Computed values

compound; symmetry; functional; 5p-projected electron count per Sn site in the occupied bands; Sn 5p-band center vs. EF (occupied states) [eV]
Ce3Sn7; Cmmm; r2SCAN meta-GGA; 2.5; -2.47